Simulation summary

compound; symmetry; case; functional; remark; result
AbbA BccB-stacked parallel GaSe bilayer; -; under 4 GPa of vertical compressive stress, atomic planes lettered upward, capitals mark anions; rev-vdW-DF2 with spin-orbit coupling; not checked against measurements; mean electrostatic potential at the upper layer's atoms minus the lower's -52.9 mV
bond-breaking step that turns adsorbed SiClOCH(CH₃)₂ into adsorbed SiOCH(CH₃)₂ plus chlorine adatom on Si/Ti-terminated Ti₅Si₃(0001); -; -; r2SCAN+rVV10//rev-vdW-DF2; "the same calculation in rev-vdW-DF2 missed its lab check; run without spin, with rev-vdW-DF2's change with spin added; the program warned about an electronic state; the barrier may be far too high, as the top wasn't joined to the reactant; no saddle, as the path falls straight to the products"; energy of the proposed path's top above the adsorbed reactant 1.00 eV
reaction Co(iPr-amd)2* → Co(CH3CH(CH3)NC(CH2)NCH(CH3)CH3)(iPr-amd)* + H* on Si-terminated CoSi2(111) precovered with 0.7 iPr-amd per nm²; -; 1.49 nm² cell, iPr-amd: N,N'-diisopropylacetamidinate; optB88-vdW//rev-vdW-DF2; "the same calculation in rev-vdW-DF2 missed its lab check on clean surfaces' barriers; the barrier may be far too high, as the path may not begin at the reactant's lowest pose"; "activation barrier from the adsorbed reactant 1.62 eV; energy of the transition state relative to the gas-phase reactant -0.33 eV"
B1 MgO; -; magnesium-site osmium (Os_Mg), net charge 0 e; r²SCAN; -; "Bader charge of O (mean over 6 atoms 2.2 Å from the defect's centre) -1.54 e; Bader charge of Mg (mean over 9 atoms 3.0 Å from the defect's centre) 1.67 e"
interstitial Ni in amorphous La₂Si₂O₇; -; q = +1, mean over supercells; r²SCAN; a learned potential made the glass; "Bader charge of Ni (at the transition state of migration) 0.71 e; net spin moment (at the transition state of migration) 1 μB; distance from Ni to its nearest atom (at the transition state of migration) 1.88 Å; strain energy of the glass (at the transition state of migration) 0.90 eV"
diamond (C); -; aluminum-vacancy complex (V_C–Al_C), net spin moment: 1 μB for charge 0, 2 μB for charge -1; HISS; such values missed their lab check; "vertical emission energy if radiative (electron capture at charge 0) 4.17 eV; vertical photoionization energy (electron release from charge -1) 4.86 eV; vertical emission energy if radiative (hole capture at charge -1) 1.16 eV; vertical photoionization energy (hole release from charge 0) 1.85 eV"
Ni(CH3N(CH3)CH2CHN(CH3)CH3) adsorbed on Ni/Si-terminated NiSi(010) (axes b < a < c); -; -; rev-vdW-DF2; -; shortest bond from adsorbate N to surface Si 2.11 Å
amorphous InGaZnO4 of low density (5.24 g/cm³); -; "H atom (neighbours Ga at 1.67 Å (which has 3 O), Ga at 1.90 Å (2 O); nearest O at 2.66 and 2.75 Å) at an O vacancy holding one H (charge 0; as H on metal; the missing O was bonded to 2 Ga and 1 Zn; nearest metals Ga at 2.1 Å, Ga at 2.5 Å, Zn at 2.7 Å, Ga at 3.4 Å and In at 3.4 Å)"; LAK on r2SCAN geometries; "a learned potential made the glass; this form is never the stable one in HSE06"; net s spin on the atom (in its PAW sphere) 0.011 electrons
4H-CSi; P6₃mc; silicon-site titanium paired with carbon-site phosphorus (Ti_Si–P_C), 4H polytype, charge 0, spin 1/2, on the quasi-cubic site of C and the quasi-cubic site of Si, about Cs symmetry, nucleus: Si with 3 C at 1.86 to 1.87 Å and 1 P at 2.15 Å, 3.76 Å from the atom with the most spin, mean of 2 alike; DD-PBE0 on HSE06 geometries; "not fully relaxed; the isotropic part lacks core polarization"; "isotropic ²⁹Si hyperfine coupling a -22.6 MHz; axial ²⁹Si hyperfine coupling b (A∥ = a + 2b) -1.48 MHz"
CH3CH2O adsorbed on Mo(110) precovered with 10.7 CO per nm²; -; 1.12 nm² cell; rev-vdW-DF2; this method missed its lab check on clean surfaces; "formation energy (against CH4(g), H2O(g) and H2(g)) 0.66 eV; change in adsorption energy from the clean surface (positive if weaker) 0.82 eV"
amorphous SiO2 with 4.1 OH per nm²; -; band of the Hf-O stretch of OH bonded to Hf (one mode per cell) at the reacting site after the step (O)2HfCl2* + H2O → (O)2HfCl(OH)* + HCl (earlier: HfCl4 binds at O-H and loses Cl as HCl, then the grafted group loses Cl as HCl to another O-H), 1.5 nm² cell; rev-vdW-DF2; "such values missed their lab check in r2SCAN+rVV10; one small patch, and a learned potential made the glass; the product may have lower forms; less sure, as it couples to atoms that were held"; harmonic wavenumber 704 cm-1
Ga dangling bond back-bonded to three N atoms near the Al₂SiO₅/GaN(0001) interface; -; 0.9 Å into the GaN from interface 1, the Ga face, (0001), of GaN against Al2SiO5, total charge 0, reaction: among the atoms of Ga• + H2, a step that breaks H-H and forms Ga-H; LC-ωPBE; "one path at one site in one model; a more direct path may be much lower; not checked against measurements"; energy of the transition state relative to the neutral dangling bond alone and H2 in the gas 1.61 eV
TiTaN₂ (titanium tantalum nitride); I4₁/amd; vacancy-mediated tin diffusion, alloy with ordered site occupancy, diffusing atom at a N lattice site, forming a pair with a missing N atom; r²SCAN; -; "Bader charge of Sn (in the lowest state) -1.00 e; magnetic moment of Sn (in the lowest state) 0 μB; relaxation volume (in the lowest state) 19.3 Å³; shortest Sn-Ti distance (in the lowest state) 2.37 Å; shortest Sn-Ta distance (in the lowest state) 2.55 Å; shortest Sn-N distance (in the lowest state) 2.88 Å"
amorphous InZnO_x (In/Zn = 1/1); -; "O atom (bonded to 3 In and 1 Zn; 3.06 Å from the defect) at interstitial H (charge -1; as H on metal; nearest metals Zn at 1.6 Å, In at 1.9 Å, Zn at 2.2 Å, In at 3.2 Å and In at 3.2 Å)"; r²SCAN; "not checked against measurements; a learned potential made the glass; usually not the lowest form at this charge; without the cell's charged background, about 0.2 eV higher per unit of positive charge; with the core hole its sign may differ"; "initial-state O 1s binding-energy shift (relative to its element's mean in the defect-free film) 0.23 eV; initial-state O 1s binding-energy shift (relative to the same atom without the defect) -0.23 eV"
the reaction Ni(iPr-dad)2* → Ni(iPr-dad)* + iPr-dad* on Al/Ni-terminated NiAl(110) precovered with 12.2 Al per nm²; -; 1.64 nm² cell, iPr-dad: 1,4-diisopropyl-1,4-diazabutadiene; harmonic transition-state theory on RPBE//rev-vdW-DF2; "the barrier may be too high, as the path starts above the reactants' lowest state; no saddle was found on the path; may be too fast, as any rise to the separated fragments isn't counted; the reactant is unbound in this method, so this means little"; "log10 of the forward rate constant in s⁻¹ (200 °C) -5.5; log10 of the forward rate constant in s⁻¹ (300 °C) -2.1; log10 of the forward rate constant in s⁻¹ (400 °C) 0.3"
P21/c HfO₂ co-doped with 12.5% La and 6.25% Si on the cation sublattice, charge-compensated by vacancies on 3.12% of O sites; -; stress-free, Hf₂₆La₄Si₂O₆₂ SQS supercell, one configuration; r²SCAN; "not checked against measurements; a more distorted form of the stress-free monoclinic phase is lower"; mean optical permittivity 4.37
amorphous In-Ga oxide (In:Ga = 1:2); -; "O atom (of a hydroxyl; neighbours Ga at 2.08 Å (which has 5 O), Ga at 2.13 Å (5 O), In at 2.20 Å (6 O); H at 1.000 Å; 1.0 Å from the defect) at interstitial H (charge +1; as a hydroxyl; nearest metals In at 2.5 Å, In at 2.5 Å, In at 2.7 Å, Ga at 2.7 Å and Ga at 2.7 Å)"; r²SCAN; "such values missed their lab check; a learned potential made the glass"; "quadrupole coupling C_Q of ¹⁷O -4.86 MHz; field-gradient asymmetry η 0.55"
NH₂/NH-terminated β-Si₃N₄(0001) (6.0 NH₂ nm⁻², 6.0 NH nm⁻²); -; band of the free N-H stretch of hydrogen-bonded NH2 bonded to Hf and Si (one mode per cell) at the reacting site before the step N-HfCl2(NH2)* + NH3 → N-HfCl(NH2)2* + HCl (earlier: HfCl4 binds at N-H and loses Cl as HCl, then NH3 replaces the grafted group's Cl with NH2, releasing HCl), cell area 1.5 nm²; r2SCAN+rVV10; "such values missed their lab check in r2SCAN+rVV10; rough for a hydrogen-bonded group"; anharmonic wavenumber (Morse estimate) 3287 cm-1
an O vacancy with added S near the interface of amorphous La2O3 on amorphous SiO2; -; 1.8 Å into the amorphous La2O3 from interface 1; HSE06; "one site in one model; the defect moves or rebonds away from this site; its depth differs with its charge"; "net spin moment (charge state +1) 1 μB; length of the S atom's shortest bond, to La (charge state +1) 3.164 Å; intrinsic atomic orbital (IAO) charge of the S atom (charge state +1) -0.43 e; largest Hirshfeld spin of one atom, on S (charge state +1) 0.44 μB"
TiSi₂ (titanium silicide); Cmcm; zinc at an interstitial site (Znᵢ); r²SCAN; -; "Bader charge of Zn -0.75 e; magnetic moment of Zn 0 μB; relaxation volume 20.4 Å³; shortest Zn-Si distance 2.19 Å; shortest Zn-Ti distance 2.76 Å"
Pd; Fm3̄m; migration of the fluorine interstitial; PBEsol + harmonic transition-state theory on rescaled r2SCAN geometries and vibrations; "not checked against measurements; run without spin, though r2SCAN would give the crystal moments; most of the impurity would be trapped at vacancies, so a measured diffusivity would be lower"; "log10 of the diffusivity in m²/s (100 °C) -10.5; log10 of the diffusivity in m²/s (400 °C) -8.5; log10 of the diffusivity in m²/s (800 °C) -7.6; activation energy of diffusion (Arrhenius slope at 400 °C) 0.33 eV; log10 of the diffusion prefactor D0 in m²/s (400 °C) -6.0"
SiO2 on 4H-SiC(1-100); -; "O atom (bonded to 2 Si at 1.61 to 1.62 Å with an angle of 146°; 5.2 Å from the defect's centre; 6.0 Å into the amorphous SiO2 from the other interface) at an O vacancy (charge 0; 4.6 Å into the amorphous SiO2 from the interface) in a stack"; r2SCAN ΔSCF on HSE06 geometries; "atoms' shifts narrowly missed their lab check; one small model of the interface"; core-level O 1s binding-energy shift (relative to the mean line inside the amorphous SiO2 without the defect) 0.02 eV
Ru(0001), with a quarter layer of O in hcp hollows (2×2); -; C atom (bonded to 2 H, N and C) of intact adsorbed HNEtMe, coverage 0.99 per nm²; PBEsol ΔSCF on r2SCAN+rVV10 geometries; its lab check passed, but had no case like this; core-level C 1s binding energy (from the Fermi level, calibrated to one measured line) 285.37 eV
Si–O bond cleavage in Si(OH)F₂-OH by H₃PO₄ with H₃O⁺ in aqueous solution; -; 3 additional explicit water molecules, 1 M preassociated etchant, associative pathway; LC-ωPBE-D3(BJ)/SMD//B3LYP-D4; "this method missed its lab check; the change with temperature is unreliable"; "log10 of the Eyring rate per bond in s⁻¹ (80 °C, 1 mol/L of preassociated etchant) 4.3; log10 of the Eyring rate per bond in s⁻¹ (160 °C, 1 mol/L of preassociated etchant) 4.1"